Compound & Space group & System & Functional & Result \\
\hline
N1 P1 Sr2 Tl2 & #47 & at 1 GPa & DFT (PBE) & near-Fermi-level density of states (DOS, window half-width ≈ 0.2 eV) 0.464 states/eV per atom \\
Eu4 Mg1 Ni1 & #216 & - & PBE+U & net magnetic moment μ 4.94 μB per atom \\